First-principles data

Calculations on IrPd₇Ge₂Si₆ (Pm) with DFT (PBEsol) yield a density of states within about 0.4 eV of the Fermi energy of 0.270 states/eV per atom.
Calculations on BiSbSe₂ (P3m1) (on the lattice of BiSbTe2) with vdW-DF-cx yield a density of states within about 0.4 eV of the Fermi energy of 0.131 states/eV per atom.